Calculated properties

Task: estimate the HSE06 ΔSCF on r2SCAN+rVV10 geometries result for an F atom (in a molecule with no bond to the surface; bonded to C; one of 3 alike) of intact adsorbed CF3COOH on α-cristobalite SiO2(101) with 4.9 single silanols per nm² (coverage 0.61 per nm²) (remark: its lab check passed, but had no case like this).
Answer: F 1s binding energy (referenced to the vacuum level of the adsorbate-free surface, calibrated to one measured line) 694.23 eV

Task: estimate the ωB97M-V//ωB97X-D3(BJ) result for the bimolecular oxidative-addition reaction between Ir(CH2CHCH2)(CO)3(g) and SiH2Cl2(g) producing Ir(CH2CHCH2)(SiH2Cl)Cl(CO)3(g).
Answer: Eckart-barrier tunneling enhancement factor at the highest saddle point at 100 °C 1, Eckart-barrier tunneling enhancement factor at the highest saddle point at 200 °C 1, Eckart-barrier tunneling enhancement factor at the highest saddle point at 300 °C 1 and Eckart-barrier tunneling enhancement factor at the highest saddle point at 400 °C 1

Task: estimate the r²SCAN result for hcp-Zr symmetric tilt GB, GB plane (10-13), tilt axis [1-210] (remark: not checked against measurements; r2SCAN puts another bulk phase lower).
Answer: reversible work of separation into plain, relaxed crystal faces 3.41 J m⁻²

Task: estimate the TASK result for MgPd5P (P4/mmm) (remark: not checked against measurements).
Answer: a-axis ρ₀λ figure of merit in the constant-mean-free-path approximation 21.4 ×10⁻¹⁶ Ω m², ρ₀λ product along c (constant mean free path approximation) 13.8 ×10⁻¹⁶ Ω m² and (ρ₀λ)_avg, average over transport directions, constant mean free path 18.1 ×10⁻¹⁶ Ω m²

Q: What does ωB97M-V//ωB97X-D3(BJ) give for the gas-phase dissociation Si(vinyl)2 → Si(vinyl) + C2H3 (remark: not checked against measurements)?
A: The dissociation energy at 0 K is 3.67 eV.

Task: estimate the HSE06 on r2SCAN geometries result for a Zn atom (bonded to 5 O; 3.91 Å from the defect) at an O vacancy holding one H (charge -1; as H on metal; the missing O was bonded to 3 In; nearest metals In at 1.7 Å, In at 2.1 Å, In at 2.3 Å, Ga at 3.0 Å and Zn at 3.1 Å) in amorphous In-Ga-Zn oxide (In:Ga:Zn = 4:2:3) (remark: such values missed their lab check; a learned potential made the glass; it may ionize in a larger cell; metals trap two of the electrons, and in HSE06 such forms are almost never as stable as charge +1).
Answer: ⁶⁷Zn NMR quadrupolar coupling parameter C_Q -16.3 MHz

Q: What does harmonic transition-state theory on rev-vdW-DF2 give for the reaction SiH2F2* → SiHF2* + H* on Si-terminated CoSi2(111) (remark: this method missed its lab check on barriers; the saddle is mainly another motion than the bond's breaking)?
A: The log10 of the rate constant of the forward reaction in s⁻¹ at 200 °C is 8.2, the log10 of the rate constant of the forward reaction in s⁻¹ at 300 °C is 8.8, the log10 of the rate constant of the forward reaction in s⁻¹ at 400 °C is 9.3, the log10 of the reverse reaction rate per site in s⁻¹ at unit coverages and 300 °C is 1.4 and the common logarithm of the reaction probability per molecule striking the surface from the gas at 300 °C is -4.6.

Q: What does ωB97M-V//ωB97X-D3(BJ) give for the gas-phase dissociation Si2H5(NiPr2)⁺ → SiH3SiH2N(CH(CH3)2)CHCH3 + CH3⁺ (parent molecule: (diisopropylamino)disilane) (remark: not checked against measurements)?
A: The ΔE of dissociation at 0 K is 5.64 eV.

Q: What does r²SCAN give for a Ga atom (with a share of the trapped electrons; neighbours O at 1.81, 1.87 and 1.88 Å; nearest metal Ga at 2.71 Å; 1.64 Å from the defect) at an O vacancy (charge 0; the missing O was bonded to 2 Ga and 1 Zn; nearest metals Ga at 1.4 Å, Ga at 1.6 Å, Zn at 1.7 Å, Ga at 3.1 Å and Ga at 3.5 Å) in amorphous InGaZnO_x (In/Ga/Zn molar ratio 1/1/4) (remark: not checked against measurements; a learned potential made the glass; with the core hole its sign may differ)?
A: The initial-state gallium 1s core-electron binding energy minus its mean value in the film without defects is 0.26 eV and the initial-state Ga 1s core-level binding energy shift relative to the same atom in the defect-free structure is 0.42 eV.

Task: estimate the r²SCAN result for the (001) surface of TiAl3 (I4/mmm) (D022 structure, 17.1 Å slab, relaxed in the 1×1 cell, cut between atomic planes 2.14 Å apart, with Al outermost on one side and Ti and Al on the other, on the side cut with Ti and Al outermost, for the outermost Al atom) (remark: r2SCAN probably overstates the clean faces' magnetism).
Answer: outward displacement from the ideal bulk position -0.11 Å, in-plane displacement from the bulk position 2.70 Å, partial charge from Bader analysis -0.34 e and minimum Al-Ti distance 2.715 Å

Q: What does r2SCAN+rVV10 with HSE06 band edges give for Ba on the Mo site in 2H-MoS2 (P6_3/mmc) (remark: not converged with the cell's size)?
A: The E(0/1-) - E_VBM is 0.35 eV and the E_CBM - E(0/1-) is 1.12 eV.

Task: estimate the r2SCAN with half a core hole result for an O atom (of a hydroxyl; neighbours Zn at 2.00 Å (which has 4 O), Zn at 2.06 Å (4 O), In at 2.26 Å (5 O); H at 1.000 Å; 1.0 Å from the defect) at interstitial H (charge +1; as a hydroxyl; nearest metals Zn at 2.5 Å, In at 2.5 Å, Ga at 2.5 Å, Zn at 2.6 Å and In at 2.7 Å) in amorphous InGaZnO_x (In/Ga/Zn molar ratio 1/3/2) (broadened by 1 eV, energy scale aligned to the experimental peak of ZnO) (remark: such values missed their lab check; a learned potential made the glass).
Answer: E_onset (O K-edge, σ = 0.25 Mb) 533.06 eV, O K-edge XAS centroid (528–548 eV) 540.44 eV, O K-edge XAS peak position (1st of 2 peaks) 536.8 eV and O K-edge absorption peak energy (2nd of 2 peaks) 541.7 eV

Task: estimate the PBE0-D3(BJ) result for the gas-phase reaction Zr(NMe2)3(Me-amd) → Zr(NMe2)2(Me-amd) + NMe2 (Me-amd: N,N'-dimethylacetamidinato).
Answer: initial-state Zr-N bond length for the ligand that is lost 2.073 Å, total Mayer-Wiberg bond order to the leaving ligand 0.87, relaxed force constant of the cleaved bond, before cleavage 251 N/m, Bader fragment charge of the leaving ligand before dissociation -0.61 e and unrelaxed electronic dissociation energy 384 kJ mol⁻¹

Q: What does HSE06 ΔSCF on r2SCAN geometries give for P on the N site next to P on the N site in GaN (charge +2, atom: P with 4 Ga at 2.26 to 2.53 Å and 1 P at 2.33 Å, part of the defect) (remark: such values missed their lab check, which had only other elements)?
A: The P 2p core-level shift with respect to P_Ga in the +2 charge state is -4.04 eV.

Task: estimate the PBEsol + Boltzmann transport with a constant mean free path result for Ca3Al2Si2 (Immm) (crystal structure from r²SCAN, cell edges a, b, c in order of increasing length) (remark: not checked against measurements).
Answer: Δρ_⊥/ρ_0 (orbital, averaged over three axes, Bλ = 100 T·nm) 0.94 %, Δρ_⊥/ρ_0 (orbital, averaged over three axes, Bλ = 1000 T·nm) 32 %, three-axis-averaged longitudinal orbital magnetoresistance at Bλ = 100 T·nm 0.60 % and three-axis-averaged longitudinal orbital magnetoresistance at Bλ = 1000 T·nm 17 %

Q: What does r2SCAN on r2SCAN+rVV10 geometries give for a surface O atom (bonded to 3 Hf, and to O of the adsorbate; 1.3 Å below the adsorbate-free surface's top heavy atom) beside adsorbed atomic O on hydroxylated monoclinic HfO2(-111), with 2.3 terminal OH and 2.3 bridging OH per nm² (coverage 0.76 per nm²) (remark: less sure, as electrons probably drifted into a level that the hole pulls down)?
A: The final-state partial charge on O from Bader analysis, including the charge of the core hole is -0.46 e.